[r²SCAN with HSE06 band edges] BaSi4O9 (space group P321), Ba vacancy (remark: further charges may be stable): (2+/1-) CTL above the VBM = 0.40 eV, (2+/1-) CTL below the CBM = 6.05 eV, (1-/2-) CTL above the VBM = 2.02 eV, (1-/2-) CTL below the CBM = 4.43 eV